Calculated properties

Crystal, Space group, Functional, ħω_p [eV], Root-mean-square Fermi velocity [×10⁵ m/s], ρ0 × λ [×10⁻¹⁶ Ω m²], Plasma frequency along the direction where it is lowest [eV], Maximum Drude plasma frequency [eV], ρλ along the most favorable axis [×10⁻¹⁶ Ω m²]
Al4 Sc3 Y1, Pmma, r2SCAN, 2.83, 3.35, 22.4, 2.69, 3.06, 20.7